Within DD-r2SCAN, Pb at the Zn position (PbZn) in wurtzite ZnO (P6$_3$mc) (spin magnetic moments of 1 and 0 μB in charge states +1 and 0, respectively) (remark: such values missed their lab check) is found to have a free-to-bound emission linewidth at 0 K (electron capture in charge state +1) of 0.43 eV and a luminescence band width at 0 K for capture of a hole by the defect with charge 0 of 0.44 eV. A defect pair of interstitial H and a vacancy on the Ge sublattice (H$_{\mathrm{i}}$–V$_{\mathrm{Ge}}$) in zinc-blende SiGe (alloy with ordered site occupancy, spin-only moment 0 μ_B at charge state -1, 1 μ_B at charge state -2) was studied in DFT (r2SCAN) (remark: the same atoms are lower as another defect; the spin is unsure; such values missed their lab check), where its luminescence band width at 0 K for capture of a hole by the defect with charge -2 equals 0.09 eV. Within hybrid DFT (HSE06), interstitial N (N$_{\mathrm{i}}$) in monoclinic ZrO$_2$ (spin magnetic moments of 0 and 1 μB in charge states -1 and -2, respectively) (remark: a lower electronic state was found; one charge is never the lowest (negative U); one vibration describes it poorly; the host also self-traps holes; such values missed their lab check) is found to have a luminescence band width at 0 K for capture of a hole by the defect with charge -2 of 0.49 eV. Within DFT (r2SCAN), Li at the Al position (LiAl) in wurtzite AlN (P6$_3$mc) (spin magnetic moments of 2 and 1 μB in charge states 0 and -1, respectively) (remark: such values missed their lab check) is found to have a free-to-bound emission linewidth at 0 K (electron capture in charge state 0) of 0.42 eV. Within DD-r2SCAN, Cd on Ga's site in β-Ga2O3 (C2/m) (on the Ga site with 6 O neighbours at a mean 2.00 Å, net spin 1 μB at charge 0 and 0 μB at charge -1) (remark: the host also self-traps holes; such values missed their lab check) is found to have a luminescence band width at 0 K for capture of a hole by the defect with charge -1 of 0.42 eV. A defect pair of a vacancy on the Ga sublattice and Mg at the Ga position (VGa–MgGa) in wurtzite GaN (spin magnetic moments of 2 and 1 μB in charge states -2 and -3, respectively) was studied in HISS (remark: the pair isn't bound at some charges; such values missed their lab check), where its free-to-bound emission linewidth at 0 K (electron capture in charge state -2) equals 0.45 eV and its luminescence band width at 0 K for capture of a hole by the defect with charge -3 equals 0.43 eV. A defect pair of a substitutional Sb dopant and a substitutional S dopant (SbSi–SSi) in diamond cubic Si (spin magnetic moments of 0 and 1 μB in charge states +1 and 0, respectively) was studied in HISS (remark: it has rearranged away from the named sites; depends on the cell's size; such values missed their lab check), where its luminescence band width at 0 K for capture of a hole by the defect with charge 0 equals 0.07 eV. Within hybrid DFT (HSE06), copper substituting for boron in c-boron nitride (μ_tot(q = +1) = 3 μB, μ_tot(q = 0) = 2 μB) (remark: such values missed their lab check) is found to have a free-to-bound emission linewidth at 0 K (electron capture in charge state +1) of 0.44 eV. Within DFT (r2SCAN), interstitial N (N$_{\mathrm{i}}$) in bixbyite In$_2$O$_3$ (Ia$\bar{3}$) (spin magnetic moments of 2 and 1 μB in charge states +1 and 0, respectively) (remark: the host also self-traps holes; such values missed their lab check) is found to have a luminescence band width at 0 K for capture of a hole by the defect with charge 0 of 0.44 eV. Within hybrid DFT (HSE06), a defect pair of a vacancy on the O sublattice and Sr at the Hf position (VO–SrHf) in m-HfO$_2$ (oxygen site having 3 hafnium neighbours, mean distance 2.08 Å, excess of spin-up over spin-down worth 1 μB at charge -1 and 0 μB at charge -2) (remark: the host also self-traps holes; such values missed their lab check) is found to have a luminescence band width at 0 K for capture of a hole by the defect with charge -2 of 0.48 eV. Ti at the Hf position (TiHf) in HfZrO$_4$ (Pc) (spin magnetic moments of 0 and 1 μB in charge states 0 and -1, respectively) was studied in DFT (r2SCAN) (remark: the host also self-traps holes; such values missed their lab check), where its luminescence band width at 0 K for capture of a hole by the defect with charge -1 equals 0.52 eV. Mn on Sn's site in rutile SnO2 (P42/mnm) (net spin 3 μB at charge 0 and 4 μB at charge -1) was studied in DD-r2SCAN (remark: such values missed their lab check), where its luminescence band width at 0 K for capture of a hole by the defect with charge -1 equals 0.55 eV. Ge at the Al position (GeAl) in α-Al$_2$O$_3$ (R$\bar{3}$c) (spin magnetic moments of 1 and 0 μB in charge states 0 and -1, respectively) was studied in HISS (remark: one charge is never the lowest (negative U); such values missed their lab check), where its free-to-bound emission linewidth at 0 K (electron capture in charge state 0) equals 0.84 eV and its luminescence band width at 0 K for capture of a hole by the defect with charge -1 equals 0.77 eV. Within hybrid DFT (HSE06), Re at the Ti position (ReTi) in rutile TiO$_2$ (spin magnetic moments of 3 and 4 μB in charge states 0 and -1, respectively) (remark: the spin is unsure; depends on the cell's size; the host also self-traps holes; such values missed their lab check) is found to have a luminescence band width at 0 K for capture of a hole by the defect with charge -1 of 0.53 eV. Ga on Si's site next to vanadium (V, which isn't a vacancy) on Si's site in 4H-SiC (P63mc) (on the hexagonal site of Si and the quasi-cubic site of Si, net spin 0 μB at charge 0 and 1 μB at charge -1) was studied in HISS (remark: such values missed their lab check), where its free-to-bound emission linewidth at 0 K (electron capture in charge state 0) equals 0.45 eV and its luminescence band width at 0 K for capture of a hole by the defect with charge -1 equals 0.43 eV. Interstitial Se in zinc-blende ZnSe (F-43m) (net spin 1 μB at charge +1 and 0 μB at charge 0) was studied in HISS (remark: such values missed their lab check), where its free-to-bound emission linewidth at 0 K (electron capture in charge state +1) equals 0.21 eV. Within HISS, Zr at the Ga position (ZrGa) in zinc-blende GaP (spin magnetic moments of 1 and 2 μB in charge states 0 and -1, respectively) (remark: such values missed their lab check) is found to have a free-to-bound emission linewidth at 0 K (electron capture in charge state 0) of 0.12 eV and a luminescence band width at 0 K for capture of a hole by the defect with charge -1 of 0.12 eV. Within DD-r2SCAN, Fe at the Y position (FeY) in cubic Y$_2$O$_3$ (Ia$\bar{3}$) (yttrium site having 6 oxygen neighbours, mean distance 2.28 Å, excess of spin-up over spin-down worth 5 μB at charge 0 and 4 μB at charge -1) (remark: such values missed their lab check) is found to have a free-to-bound emission linewidth at 0 K (electron capture in charge state 0) of 0.62 eV. A defect pair of interstitial H and a substitutional N dopant (H$_{\mathrm{i}}$–N$_{\mathrm{C}}$) in cubic diamond (C) (spin magnetic moments of 1 and 0 μB in charge states +1 and 0, respectively) was studied in hybrid DFT (HSE06) (remark: such values missed their lab check), where its free-to-bound emission linewidth at 0 K (electron capture in charge state +1) equals 0.65 eV. Sb on La's site in hexagonal La2O3 (P-3m1) (net spin 1 μB at charge -1 and 0 μB at charge -2, in a metastable form at charge -1) was studied in DD-r2SCAN (remark: one charge is never the lowest (negative U); such values missed their lab check), where its free-to-bound emission linewidth at 0 K (electron capture in charge state -1) equals 0.46 eV. A vacancy on the O sublattice (VO) in cubic Sc$_2$O$_3$ (spin magnetic moments of 1 and 0 μB in charge states +1 and 0, respectively) was studied in hybrid DFT (HSE06) (remark: such values missed their lab check), where its luminescence band width at 0 K for capture of a hole by the defect with charge 0 equals 0.55 eV. Within DFT (r2SCAN), a vacancy on the O sublattice (VO) in bromellite (BeO) (spin magnetic moments of 1 and 0 μB in charge states +1 and 0, respectively) (remark: such values missed their lab check) is found to have a free-to-bound emission linewidth at 0 K (electron capture in charge state +1) of 0.91 eV and a luminescence band width at 0 K for capture of a hole by the defect with charge 0 of 0.96 eV. A defect pair of Ge at the Si position and Ge at the Si position (GeSi–GeSi) in β-Si$_3$N$_4$ (P6$_3$/m) (spin magnetic moments of 1 and 0 μB in charge states -1 and -2, respectively, metastable in charge state -1) was studied in HISS (remark: it has rearranged away from the named sites; one charge is never the lowest (negative U); such values missed their lab check), where its free-to-bound emission linewidth at 0 K (electron capture in charge state -1) equals 0.60 eV and its luminescence band width at 0 K for capture of a hole by the defect with charge -2 equals 0.52 eV. Within DD-r2SCAN, a defect pair of As at the Si position and Al at the Si position (AsSi–AlSi) in quartz (SiO$_2$) (P3$_2$21) (spin magnetic moments of 1 and 0 μB in charge states -1 and -2, respectively) (remark: one charge is never the lowest (negative U); the pair isn't bound at some charges; such values missed their lab check) is found to have a free-to-bound emission linewidth at 0 K (electron capture in charge state -1) of 0.78 eV and a luminescence band width at 0 K for capture of a hole by the defect with charge -2 of 0.69 eV. A vacancy on the Ge sublattice (VGe) in argutite (GeO$_2$) (spin magnetic moments of 1 and 0 μB in charge states -3 and -4, respectively) was studied in DFT (r2SCAN) (remark: such values missed their lab check), where its free-to-bound emission linewidth at 0 K (electron capture in charge state -3) equals 0.49 eV and its luminescence band width at 0 K for capture of a hole by the defect with charge -4 equals 0.46 eV.